DFT results

r²SCAN run on VSeS (Imma) finished: ΔHf = -0.88 eV atom⁻¹
r²SCAN run on Cu3PSe4 (I-42m) finished: bulk modulus = 72 GPa
HSE06 run on Ba2LaBO5 (I4/mcm) finished: magnetic moment per atom = 0.00 μB/atom
r²SCAN run on Zr3Ag2Al (P4/mmm) finished: magnetic moment per atom = 0.00 μB/atom
r²SCAN run on CaAlTaO5 (P21/c) (remark: without LO-TO splitting) finished: maximum zone-center phonon frequency (no LO-TO splitting) = 943 cm^-1
r²SCAN run on Sr7Ag24BeF48 (P1) finished: theoretical density = 5.55 g/cm^3, signed distance to the hull of all other phases (positive above) = 58 meV per atom, cohesive energy of the solid = 3.65 eV atom⁻¹
r2SCAN+U run on Ti2O3 (C2/c), (10-1) surface finished: energy change upon H2O adsorption on a metal or metalloid ion = -1.09 eV, energy change upon NH3 adsorption on a metal or metalloid ion = -1.19 eV, adsorption energy difference (H2O minus NH3) at a metal or metalloid cation site = 0.09 eV
r²SCAN run on (10-12)-oriented hexagonal WSi2 surface (P6222) finished: vacuum work function = 4.78 eV; vs observed: WSi2 (I4/mmm): work function = 4.7 eV (approximate mid-value of reported values)
HSE06 with spin-orbit coupling run on Ag2CdSnSeS3 (Cm) finished: calculated Eg = 1.12 eV
a search for hops corrected in HSE06 (with a learned potential, which alone relaxed some or all structures) run on AlCrO3 (R32) finished: Em (Cu_i, lowest-barrier path, HSE06) = 2.59 eV
r²SCAN run on Pd2GaGe (P21/m) finished: magnetic moment per atom = 0.00 μB/atom
HSE06 run on Lu2ScAlO6 (P21/c) finished: ΔHf = -3.53 eV atom⁻¹